First-principles data

Q: What does PBE0 give for MgSnGe$_2$O$_4$ (space group Amm2, No. 38) (remark: doubtful: it includes the strain energy of another functional's geometry)?
A: The mixing enthalpy with respect to Amm2 MgSn$_3$O$_4$ and Amm2 MgGe$_3$O$_4$ is 20.20 meV/atom.